We ran r²SCAN+rVV10 on the (100) surface of B3AsP2 (Imm2) and found that its surface energy γ is 2.10 J m-2. We ran r²SCAN+rVV10 on VSCl (Cc) and found that its volumetric mass density is 3.29 g cm⁻³, its E_compound − E_competing phases is 1 meV per atom and its E_coh is 4.56 eV/atom.